formula & system & theory & length of the new Si-Br bond in the product (shorter of two) [Å] & length of the new Si-Br bond in the product (longer of two) [Å] \\
\hline
fluorine-passivated Si(100)-2×1 surface with one fluorine atom on each dimer atom & etch step (*Si)2SiF2 + Br2(g) → (*Si)SiBrF2 + *SiBr (Br2 breaking the Si-Si back bond; once the site has reacted with 1 F2), simulation box with 1.18 nm² in-plane area & r2SCAN+rVV10 & 2.23 & 2.31 \\